Simulation summary

interstitial O in a stack with an a-HfO2 dielectric and Ru(0001) top and bottom electrodes, 3.5 Å inside the electrode from interface 1, 10.5×10¹³ per cm² by DFT-PBEsol (remark: one site in one model; only its sign was checked against measurements) → shift of the electron barrier (positive if the effective work function rises) 0.03 eV
interstitial Cl in the stack Ru(0001)/amorphous SiO2/Ru(0001), with 1.1 additional O/nm², 1.9 Å from the electrode's outer plane at interface 1, 10.5×10¹³ per cm² by DFT-HSE06 (remark: one site in one model; run without spin; only its sign was checked against measurements) → shift of the electron barrier (positive if the effective work function rises) -0.02 eV